Simulation summary

Compound, Space group, System, Method, Result
Al3PAs2, No. 186, "(10-10) facet, 6.9 Å film", hybrid DFT (HSE06), nearest-neighbor distance averaged over all atoms 2.365 angstrom; vertical distance between the film's topmost and bottommost nuclei 5.146 angstrom; minimum interatomic distance 2.257 angstrom
ErV2Ga4, I4/mmm, "(101) surface, 4.0 Å film", DFT (PBEsol), nearest-neighbor distance averaged over all atoms 2.460 angstrom; vertical distance between the film's topmost and bottommost nuclei 2.595 angstrom; minimum interatomic distance 1.854 angstrom
ScSr2SbO6, -, "(010) thin film, about 11 Å thick, with Se for the outermost O", DFT (PBEsol), nearest-neighbor distance averaged over all atoms 2.146 angstrom; thickness t measured between outermost atomic centres 12.43 angstrom; substituent–host NN distance in the slab 2.432 angstrom
terbium molybdenum silicide Tb2Mo3Si4, No. 14, "(010) facet, 6.8 Å film", DFT (PBEsol), nearest-neighbor distance averaged over all atoms 2.545 angstrom; vertical distance between the film's topmost and bottommost nuclei 5.920 angstrom; minimum interatomic distance 2.392 angstrom
hafnium manganese antimonide Hf5MnSb2, No. 140, "(101) facet, 7.3 Å film", DFT (PBEsol), nearest-neighbor distance averaged over all atoms 2.648 angstrom; vertical distance between the film's topmost and bottommost nuclei 6.070 angstrom; minimum interatomic distance 2.245 angstrom
Hf-Cu-Zn compound HfCuZn, No. 187, "(11-20) facet, 6.4 Å film", DFT (r2SCAN), nearest-neighbor distance averaged over all atoms 2.553 angstrom; vertical distance between the film's topmost and bottommost nuclei 4.585 angstrom; minimum interatomic distance 2.404 angstrom
Ti-Ir-Pd compound Ti3Ir2Pd, No. 123, "(110) facet, 8.1 Å film", DFT (r2SCAN), nearest-neighbor distance averaged over all atoms 2.588 angstrom; vertical distance between the film's topmost and bottommost nuclei 6.913 angstrom; minimum interatomic distance 2.525 angstrom
HgRbF2Br, No. 11, "(010) facet, 4.8 Å film", DFT (r2SCAN), nearest-neighbor distance averaged over all atoms 2.358 angstrom; vertical distance between the film's topmost and bottommost nuclei 2.670 angstrom; minimum interatomic distance 2.205 angstrom